Simulation summary

At the r2SCAN+rVV10 level, a 2D form of S1 Sb6 Te8 [Cm] (1 layer) (remark: doubtful: it includes the strain energy of another functional's geometry) shows a formation energy of -0.1 eV/atom.